{"compound": "ordered Ga0.5Al0.5N", "space_group": "P4/nmm", "system": "biaxial ε∥ = +0.8%, (001) plane", "method": "r2SCAN meta-GGA", "relative change in the (001) interplanar spacing [%]": -0.700}
{"compound": "chalcopyrite CdGeP2", "space_group": "I-42d", "system": "biaxial ε∥ = -1%, (001) plane", "method": "HSE06 hybrid DFT", "relative change in the (001) interplanar spacing [%]": 1.122}
{"compound": "Au2AgIn2Sn", "space_group": "P-4m2", "system": "-2.25% biaxial strain in the (001) plane", "method": "r2SCAN meta-GGA", "relative change in the (001) interplanar spacing [%]": 3.923}
{"compound": "SnMoW", "space_group": "I4/mmm", "system": "biaxial ε∥ = -1%, (001) plane", "method": "r2SCAN meta-GGA", "relative change in the (001) interplanar spacing [%]": 0.792}
{"compound": "WBaSe4", "space_group": "I41/amd", "system": "biaxial ε∥ = -2%, (001) plane", "method": "r2SCAN meta-GGA", "relative change in the (001) interplanar spacing [%]": 0.923}
{"compound": "In2SnS", "space_group": "I-42d", "system": "+1.5% biaxial strain in the (001) plane", "method": "r2SCAN meta-GGA", "relative change in the (001) interplanar spacing [%]": -1.736}
{"compound": "AgPtW", "space_group": "P4/nmm", "system": "biaxial ε∥ = +2.4%, (001) plane", "method": "r2SCAN meta-GGA", "relative change in the (001) interplanar spacing [%]": -2.384}
{"compound": "NbSbP2O10", "space_group": "P4mm", "system": "+0.8% biaxial strain in the (001) plane", "method": "r2SCAN meta-GGA", "relative change in the (001) interplanar spacing [%]": -0.378}
{"compound": "CoLuPO", "space_group": "P4/nmm", "system": "biaxial ε∥ = -0.75%, (001) plane", "method": "r2SCAN meta-GGA", "relative change in the (001) interplanar spacing [%]": 0.703}
{"compound": "ScInAl2N4", "space_group": "P-4m2", "system": "+2.4% biaxial strain in the (001) plane", "method": "r2SCAN meta-GGA", "relative change in the (001) interplanar spacing [%]": -3.198}
{"compound": "HgCu2SiSe4", "space_group": "I-42m", "system": "biaxial ε∥ = -4.5%, (001) plane", "method": "HSE06 hybrid DFT", "relative change in the (001) interplanar spacing [%]": 5.736}
{"compound": "ordered Sc0.5Ga0.25Al0.25N", "space_group": "I-4", "system": "biaxial ε∥ = +2.4%, (001) plane", "method": "r2SCAN meta-GGA", "relative change in the (001) interplanar spacing [%]": -4.083}
{"compound": "AlGaBaSe4", "space_group": "P4/nbm", "system": "biaxial ε∥ = -1.5%, (001) plane", "method": "HSE06 hybrid DFT", "relative change in the (001) interplanar spacing [%]": 0.550}
{"compound": "Li2TlAlSe4", "space_group": "I-4", "system": "-2% biaxial strain in the (001) plane", "method": "r2SCAN meta-GGA", "relative change in the (001) interplanar spacing [%]": 2.375}
{"compound": "Ba2HfZrO6", "space_group": "P4/mmm", "system": "-1.6% biaxial strain in the (001) plane", "method": "r2SCAN meta-GGA", "relative change in the (001) interplanar spacing [%]": 0.879}
{"compound": "GaRhSr", "space_group": "P4/nmm", "system": "biaxial ε∥ = -0.75%, (001) plane", "method": "r2SCAN meta-GGA", "relative change in the (001) interplanar spacing [%]": 0.946}
{"compound": "ScCeSi", "space_group": "I4/mmm", "system": "biaxial ε∥ = -1%, (001) plane", "method": "GGA-PBEsol", "relative change in the (001) interplanar spacing [%]": 0.552}
{"compound": "Co2MnMg", "space_group": "P4/mmm", "system": "biaxial ε∥ = -1.5%, (001) plane", "method": "r2SCAN meta-GGA", "relative change in the (001) interplanar spacing [%]": 1.522}
{"compound": "InPt2Mg", "space_group": "I4/mmm", "system": "biaxial ε∥ = -3%, (001) plane", "method": "r2SCAN meta-GGA", "relative change in the (001) interplanar spacing [%]": 3.022}
{"compound": "MgCdTe2", "space_group": "P-4m2", "system": "-1.5% biaxial strain in the (001) plane", "method": "r2SCAN meta-GGA", "relative change in the (001) interplanar spacing [%]": 2.008}
{"compound": "AlGa2BN4", "space_group": "P-42m", "system": "biaxial ε∥ = +1.5%, (001) plane", "method": "r2SCAN meta-GGA", "relative change in the (001) interplanar spacing [%]": -1.465}
{"compound": "Al5PSb4", "space_group": "I-4", "system": "-2.4% biaxial strain in the (001) plane", "method": "r2SCAN meta-GGA", "relative change in the (001) interplanar spacing [%]": 2.232}
{"compound": "Fe2Pt5Ni", "space_group": "I4/mmm", "system": "biaxial ε∥ = -2.4%, (001) plane", "method": "r2SCAN meta-GGA", "relative change in the (001) interplanar spacing [%]": 2.782}
{"compound": "Mg2CdZnO4", "space_group": "P4mm", "system": "-1.5% biaxial strain in the (001) plane", "method": "r2SCAN meta-GGA", "relative change in the (001) interplanar spacing [%]": 2.754}
{"compound": "V8Au", "space_group": "I4/mmm", "system": "+2% biaxial strain in the (001) plane", "method": "r2SCAN meta-GGA", "relative change in the (001) interplanar spacing [%]": -1.976}
{"compound": "Pb4SSe2Te", "space_group": "P4/mmm", "system": "-0.5% biaxial strain in the (001) plane", "method": "r2SCAN meta-GGA", "relative change in the (001) interplanar spacing [%]": 0.083}
{"compound": "CdSiN2", "space_group": "I-42d", "system": "biaxial ε∥ = -1.2%, (001) plane", "method": "r2SCAN meta-GGA", "relative change in the (001) interplanar spacing [%]": 1.624}
{"compound": "GaV4Ge", "space_group": "P4/mmm", "system": "biaxial ε∥ = +2%, (001) plane", "method": "r2SCAN meta-GGA", "relative change in the (001) interplanar spacing [%]": -1.442}
{"compound": "trirutile-type Bi2MgO6", "system": "biaxial ε∥ = -1%, (001) plane", "method": "r2SCAN meta-GGA", "relative change in the (001) interplanar spacing [%]": 0.729}
{"compound": "Zn2GaPN4", "space_group": "I-4", "system": "+1% biaxial strain in the (001) plane", "method": "HSE06 hybrid DFT", "relative change in the (001) interplanar spacing [%]": -1.132}
{"compound": "B2NP", "space_group": "P-4m2", "system": "biaxial ε∥ = +1%, (001) plane", "method": "r2SCAN meta-GGA", "relative change in the (001) interplanar spacing [%]": -0.429}
{"compound": "PdRuTi4", "space_group": "P4/mmm", "system": "biaxial ε∥ = -3%, (001) plane", "method": "r2SCAN meta-GGA", "relative change in the (001) interplanar spacing [%]": 4.016}